rhombohedral CuSi64 in R-3m, No. 166 by DFT-r2SCAN -> C11 183 GPa, C12 58.1 GPa, C13 49.9 GPa, C33 191 GPa, C44 51.8 GPa, C14 -12.4 GPa
tetragonal SrHgZn2F8 in I-4, No. 82 by DFT-r2SCAN -> average volume per atom 13.7 A^3/atom
rhombohedral PaVCo2H6 in R-3m, No. 166 by DFT-r2SCAN -> wavelength of the reflectance dip 480 nm, reflectance R(λ_dip) 43 %
orthorhombic SrCaPdCu in Amm2, No. 38 by DFT-r2SCAN -> ε″ (interband, 3 eV) 6.7, ε″ (interband, 5 eV) 3.5